In-Ga-Zn oxide (amorphous, 5:1:6 metal atomic ratio), Zn atom (bonded to 5 O; 3.96 Å from the defect) at an O vacancy holding two H (charge +2; as one H on metal and a hydroxyl; the missing O was bonded to 4 Zn; nearest metals Zn at 1.9 Å, Zn at 1.9 Å, Zn at 2.0 Å, Zn at 2.0 Å and Ga at 3.6 Å)
functional: DFT-r2SCAN
remark: not checked against measurements; a learned potential made the glass; without the cell's charged background, about 0.2 eV higher per unit of positive charge; with the core hole its sign may differ
initial-state Zn 1s core-level binding energy shift relative to the Zn average in the defect-free film: -0.15 eV
initial-state ΔBE(Zn 1s) vs. the same atom without the defect: 0.15 eV

Si3Ge (P-4m2) with N on 1.04% of the Si sites (3.8×10²⁰ cm⁻³), ordered alloy, periodic array of neutral dopants, site beside 4 Si, at the undoped r2SCAN lattice, site symmetry m, no spin-orbit coupling
functional: TASK on r2SCAN geometries
remark: not checked against measurements; another form is close in energy, and other methods may prefer it
undoped-host energy of the Γ–Z conduction valley 0.33 of the way from Γ toward Z, measured from the CBM: 0.254 eV
change in the conduction valley energy at 0.33 of the Γ→Z path relative to the band edge due to doping: -0.007 eV

α-Al2O3 (R-3c, no. 167), point defect C_O, neutral, 2 unpaired electrons, 1e20 defects/cm³
functional: PBEsol (partly with r2SCAN force constants) + T-matrix and Boltzmann transport
remark: the same calculation in r2SCAN missed its lab check; leaves out scattering by the defect's spin or reorientation
avg. phonon-defect relaxation rate 1/τ_def (f = 2 THz): 0.15 ns⁻¹
avg. phonon-defect relaxation rate 1/τ_def (f = 3 THz): 0.83 ns⁻¹
avg. phonon-defect relaxation rate 1/τ_def (f = 4 THz): 2.8 ns⁻¹
avg. phonon-defect relaxation rate 1/τ_def (f = 6 THz): 27 ns⁻¹
avg. phonon-defect relaxation rate 1/τ_def (f = 8 THz): 59 ns⁻¹
avg. phonon-defect relaxation rate 1/τ_def (f = 12 THz): 80 ns⁻¹

H_i near the interface between amorphous SiO2 and β-Ga2O3(-201), 5.2 Å into the β-Ga2O3 from interface 1, bonded to 1 O at charge +1, bonded to 1 Ga at charge -1
functional: DFT-r2SCAN
remark: one site in one model; one charge is only metastable; the H stays a proton, with its electrons on the stack's own atoms; its depth differs with its charge; the same calculation in HSE06 missed its lab check
(+1/0) charge-state transition level above the valence-band edge of β-Ga2O3: 3.95 eV

β-Si3N4(0001) surface terminated with 6.0 NH2 and 6.0 NH per nm², band of the antisymmetric N-H stretch of weakly hydrogen-bonded NH2 bonded to Hf and Si (one mode per cell) at the reacting site before the step N-H* + N-HfCl3* → (N)2HfCl2* + HCl (earlier: HfCl4 binds at N-H and loses Cl as HCl), 1.5 nm² cell
functional: rev-vdW-DF2
remark: not checked against measurements
absolute IR intensity A per cell (E-field perpendicular to the surface): 11 km/mol

Sc(acac)3 adsorbed on Al/Sc-terminated Al3Sc(111) precovered with 6.9 H per nm², 2.03 nm² cell, acac: acetylacetonate
functional: RPBE//rev-vdW-DF2
remark: the same calculation in rev-vdW-DF2 missed its lab check on clean surfaces; the search may have missed a lower arrangement of the layer
adsorption energy, with more negative values meaning stronger binding: 1.48 eV
adsorption energy difference from the bare surface (positive if weaker): 0.77 eV

reaction cyclo[C(CH2CH3)CH2CH2CHCH]* → EtCpH* + H* on Al/Ru-terminated RuAl(110), EtCpH: 1-ethylcyclopentadiene
functional: r2SCAN+rVV10//rev-vdW-DF2
remark: not checked against measurements; the slab's lower magnetic state isn't used
reaction energy E_rxn, non-interacting separate adsorbates: -0.44 eV

α-quartz SiO2 (P3221, no. 154), (Na_i–Ga_Si) defect complex, charge +1, spin 1/2, about C1 symmetry, nucleus: O with 2 Si at 1.59 to 1.62 Å, 2.61 Å from the atom with the most spin
functional: DFT-HSE06
remark: HSE06, which gave the structure, may spread the hole too far
¹⁷O A-tensor eigenvalue of smallest magnitude: 4.02 MHz
¹⁷O HFC principal value A_ii (second largest in magnitude): 4.32 MHz
principal component of A(¹⁷O) with the largest absolute value: -10.8 MHz
core contribution to the ¹⁷O Fermi contact term: 3.91 MHz

diamond-cubic Ge (Fd-3m), Cr on Ge's site, at the measured lattice, charge -1, spin 3/2, about C3v symmetry, nucleus: Cr with 4 Ge at 2.45 to 2.46 Å, part of the defect and with the most spin
functional: DFT-HSE06
remark: may be spin-contaminated; sensitive to the k-mesh
Voronoi atomic spin population ρ: 3.725 electrons
atomic s spin population ρ_s (PAW sphere): 0.046 electrons
l = 1 component of the spin population in the atom's PAW sphere: 0.009 electrons
d-orbital spin population in the atom's PAW sphere: 3.424 electrons

hafnium zirconium oxide (HfZrO4) (Pc, no. 7), (La_Zr–Ga_Hf) defect complex, polar orthorhombic phase, Hf and Zr in alternate (001) planes, charge -1, spin 1/2, about C1 symmetry, nucleus: La with 8 O at 2.32 to 2.78 Å, part of the defect, 4.43 Å from the atom with the most spin
functional: DFT-HSE06
remark: this charge is never the stable one
Voronoi atomic spin population ρ: 0.016 electrons
atomic s spin population ρ_s (PAW sphere): 0.002 electrons
l = 1 component of the spin population in the atom's PAW sphere: 0.009 electrons
d-orbital spin population in the atom's PAW sphere: 0.003 electrons
f-projected spin magnetization within the atom's PAW sphere: 0.002 electrons

low-k organosilicate glass (SiCOH) with a 1:3 CH3:Si ratio (Si30C10O55H30 supercell), reaction Si-CH3 + HBr → Si-Br + CH4 of one molecule with one Si-CH3 bond, at one 1.83 Å bond picked as typical, with the attacked Si bonded to 3 O and 1 C, and the leaving C to 3 H and 1 Si at angles of 110°, 110° and 112° to the bond, at the transition state
functional: r2SCAN+rVV10
remark: the glass is a bond-switching model
Bader charge on Si at the site of attack: 3.16 e
net Bader charge on the departing C: -0.52 e
QTAIM charge of the molecule's Br atom: -0.60 e
QTAIM charge of the transferred H atom: 0.08 e

a-HfO2 (6.7 OH/nm²), band of the bend of OH bonded to two Hf (the 2nd highest in wavenumber of 5 such; one mode per cell) at the reacting site before the step O-H* + MoO2Cl2 → O-MoO2Cl* + HCl, 1.2 nm² cell
functional: rev-vdW-DF2
remark: such values missed their lab check in r2SCAN+rVV10; one small patch, and a learned potential made the glass
ν̃_harm: 771 cm-1

interstitial F at the (103)[010] symmetric tilt grain boundary in C11b MoSi2, one solute atom per 0.99 nm²
functional: DFT-r2SCAN
remark: not checked against measurements
ΔE_seg,surf vs interstitial site in bulk MoSi2, most stable site on either fracture surface, negative if bound: -6.15 eV

polar orthorhombic (Pca21) ZrO2 with Mg on 6.25% of the cation sites and W on 6.25% of the cation sites, stress-free, one quasi-random Zr28Mg2W2O64 cell
functional: DFT (LDA)
direction-averaged clamped-strain static permittivity: 25.3
ε_aa(0) at fixed strain, a being the long axis: 21.6
clamped static relative permittivity along b: 27.2
static dielectric tensor component ε_33 at fixed strain, with 3 along the polar axis c: 27.1

AlN(0001), with NH2 on three in four of the top Al atoms and NH3 on the rest, then modified (NH2 replaced by F: 1.0 per nm²), recoil ejection of F from the surface, kick along the outward normal to the F atom, which has 1 F-Al bond to the surface and lies 0.80 Å below the highest atom, 1.00 nm² cell at 0 K
functional: PBEsol on r2SCAN geometries
remark: not checked against measurements
energy required to fully detach neutral F without re-optimisation of any atomic positions: 7.52 eV

Ga-Zn-O in the amorphous phase (Ga:Zn at. ratio 1:1), O atom (bonded to 1 Ga and 3 Zn; 3.23 Å from the defect) at an O vacancy holding one H (charge +1; as H on metal; the missing O was bonded to 1 Ga and 2 Zn; nearest metals Zn at 1.7 Å, Zn at 2.0 Å, Ga at 2.9 Å, Ga at 3.0 Å and Ga at 3.4 Å)
functional: LAK on r2SCAN geometries
remark: such values missed their lab check; a learned potential made the glass
¹⁷O NMR quadrupolar coupling parameter C_Q: 1.83 MHz

the gas-phase dissociative ionization e⁻ + Mg(EtCp)(OH) → Mg(OH)⁺ + EtCp + 2 e⁻
functional: ωB97M-V//ωB97X-D3(BJ)
remark: not checked against measurements
0 K thermochemical threshold energy: 10.82 eV

monoclinic Ga2O3, (V_Ga–Ca_Ga) defect complex, in its lowest form at each charge
functional: DFT-HSE06
remark: the supercell may bias an open shell's anisotropy; not checked against measurements
dE_f/dε_∥ ((001) biaxial strain, tension positive, charge state -1, E_F = E_VBM): -305 meV/%
dE^f/dε under [100] uniaxial tension, charge state -1, E_F = E_V: -103 meV/%

the reaction SiH3CH3* → CH3* + SiH3* on Co/Si-terminated CoSi(100) precovered with 0.6 iPr-dad per nm², 1.56 nm² cell, iPr-dad: 1,4-diisopropyl-1,4-diazabutadiene
functional: RPBE//rev-vdW-DF2
remark: an adsorbed state may be short-lived; it may split as it lands; the barrier may be too high, as the path starts above the reactants' lowest state
activation energy from the adsorbed reactant: 1.28 eV

SiF* → F* + Si* on Rh(100)
functional: harmonic transition-state theory on optB88-vdW//rev-vdW-DF2
remark: the same calculation in rev-vdW-DF2 missed its lab check on barriers
log10(k_f/s⁻¹) at 200 °C: -9.0
log10(k_f/s⁻¹) at 300 °C: -5.1
log10(k_f/s⁻¹) at 400 °C: -2.4
log10 k_b (s⁻¹ per site, unit coverages) at 300 °C: 7.1

bare, unpassivated (101) surface of the anatase polymorph of TiO2, surface O atom (bonded to 2 Ti, and to Hf of the adsorbate; 0.1 Å above the adsorbate-free surface's top heavy atom; one of 2 alike) beside intact adsorbed HfI4, coverage 0.86 per nm²
functional: PBEsol ΔSCF on r2SCAN+rVV10 geometries
remark: its lab check passed, but had no case like this
E_B(O 1s) (adsorbate-free surface E_vac = 0, calibrated to one experimental line): 535.80 eV
ΔBE(O 1s) vs. the substrate peak: 0.13 eV

OH-terminated amorphous Ta2O5 (4.7 OH nm⁻²), etch step HF(g) → F (on 1 Ta) + H (on 1 OH) (HF splitting its H-F bond, starting over Ta and O), 1.27 nm² cell
functional: r2SCAN+rVV10
remark: one patch of a glass that a learned potential made; the surface is metastable, as it has a lower form; charges from the smooth valence density
transition-state Bader charge q of the reacting oxygen atom: -1.14 e
transition-state Bader charge q of the reacting tantalum atom: 2.95 e
transition-state Bader charge q of the reacting fluorine atom: -0.81 e
transition-state Bader charge q of the reacting hydrogen atom: 0.75 e

adsorbed CH3CH splitting into adsorbed CH3 and CH on θ-CuAl2(101) (Al/Cu-terminated)
functional: optB88-vdW//rev-vdW-DF2
remark: the same calculation in rev-vdW-DF2 missed its lab check; the surface itself rearranges
activation energy from the adsorbed reactant: 1.57 eV

wurtzite GaN (P63mc, no. 186), (V_N–Sc_Ga) defect complex, charge +2, spin 1/2, about Cs symmetry, nucleus: Ga with 4 N at 1.92 to 1.98 Å, 6.35 Å from the atom with the most spin, mean of 2 alike
functional: PBEsol on HSE06 geometries
remark: rough, as it's sensitive to the k-mesh; the isotropic part lacks core polarization
⁶⁹Ga isotropic hyperfine coupling: 26.0 MHz
⁶⁹Ga anisotropic hyperfine parameter b (A∥ = a + 2b): 1.46 MHz

Si(100)-(2×1), with one H on each dimer atom, then modified (H replaced by Br: 6.8 per nm²), recoil ejection of SiBr from the surface, kick along the outward normal to the group SiBr as a whole, which has 3 Si-Si bonds to the surface and whose Si lies 2.10 Å below the highest atom, 1.18 nm² cell at 0 K, one trajectory after a recoil of 16.44 eV
functional: r2SCAN molecular dynamics
sphere-integrated magnetic moment on the SiBr fragment after 9.62 fs: 0.00 μ_B
sphere-integrated magnetic moment on the SiBr fragment after 19.75 fs: 0.00 μ_B
sphere-integrated magnetic moment on the SiBr fragment after 30.22 fs: 0.00 μ_B
sphere-integrated magnetic moment on the SiBr fragment after 43.05 fs: 0.22 μ_B
sphere-integrated magnetic moment on the SiBr fragment after 54.62 fs: 0.14 μ_B
sphere-integrated magnetic moment on the SiBr fragment after 66.84 fs: 0.12 μ_B

reaction HfCp2(NH)Cl* + H* → HfCp2(NH)* + HCl* on Hf/N-terminated HfN(100)
functional: harmonic transition-state theory on r2SCAN+rVV10//rev-vdW-DF2
remark: the same calculation in rev-vdW-DF2 missed its lab check on barriers; the barrier may be far too high, as the path may not begin at the reactant's lowest pose; the path's real top is probably higher; probably too high; only an estimate, as no saddle converged; a reactant or product has no intact minimum
log10 of the forward reaction rate per site in s⁻¹ at unit coverages and 200 °C: -26.8
log10 of the forward reaction rate per site in s⁻¹ at unit coverages and 300 °C: -19.3
log10 of the forward reaction rate per site in s⁻¹ at unit coverages and 400 °C: -14.1

adsorbate-free Ta (110) facet, C atom (in C2H5Ga; bonded to 3 H and C) of reacted GaEt3 (split into C2H5Ga (on Ta), C2H5 (on Ta), C2H4 (on Ta) and H (on Ta)), coverage 0.81 per nm²
functional: RPBE ΔSCF on r2SCAN+rVV10 geometries
remark: its lab check passed, but had no case like this; other products may be lower; the hole is probably overscreened in this small cell; a charge-transfer final state, so the main line may lie higher
binding energy of the C 1s photoemission line (zero at the Fermi level, calibrated using one measured line): 284.95 eV

gaseous RuF2(CO)2, name: dicarbonyldifluororuthenium
functional: binary-encounter-Bethe (BEB) theory on G0W0 levels//ωB97X-D3(BJ)
remark: not checked against measurements; a ground state's spin is unsure
peak electron-impact total ionization cross section (TICS): 13.4 Å²
electron energy at the peak of the ionisation cross section: 99 eV

2H-MoS2 (P63/mmc, no. 194), (F_S–C_S) defect complex, 2H polytype, at the measured lattice, charge 0, C3v symmetry, local vibrational mode: the 2nd highest of 2, 2-fold degenerate
functional: RPBE
ν_harm: 628 cm-1

N2H4(ads) → 2 NH2(ads) on Mo(110) with 5.3 preadsorbed Cl atoms per nm², 1.12 nm² cell
functional: harmonic transition-state theory on RPBE//rev-vdW-DF2
remark: the layer rearranges into a higher form than its reference, and a lower one may exist; any barrier to entering the layer is left out
log10 of the unblocked reaction probability per gas-surface encounter at 300 °C (no blocking by the layer): -2.3

Ru(0001) (clean surface), ordered monolayer of the phosphonic acid C7H9O3P (R-PO(OH)2 → RPO3H* + ½ H2, R = benzyl), 3.17 molecules per nm², 1 per cell
functional: optB88-vdW on rev-vdW-DF2 geometries
remark: this kind of calculation missed its lab check; such changes were mostly too negative; noisy by about 0.05 eV
work function shift ΔΦ on coating: -1.93 eV

gas-phase ligand-exchange TS for WHCl4 + SiH4 → WH2Cl3 + SiH3Cl, doublet path
functional: ωB97X-V
absolute frequency of the imaginary mode: 205 cm-1
W–Si distance for the extra bond between the two reactants: 3.07 Å
Mayer bond order of the extra tungsten–silicon bond connecting the two reactant fragments: 0.23
Cl–Si distance for the extra bond between the two reactants: 2.99 Å
Mayer bond order of the extra chlorine–silicon bond connecting the two reactant fragments: 0.12
sum of Hirshfeld atomic charges Σq over the fragment from reactant 1: -0.05 e